Computed values

ordered Sn0.5Ge0.5Si2N4 [Pm] (-3% (001) biaxial strain, out-of-plane dimension fixed) was studied in GFN1-xTB (tight binding), where its calculated smallest direct gap equals 1.956 eV.
Within HSE06@PBE, a sheet of ordered MoS0.5Se1.5 (uniaxial strain ε_xx = +1.6%, x ∥ shortest lattice vector) is found to have a calculated smallest direct gap of 2.066 eV.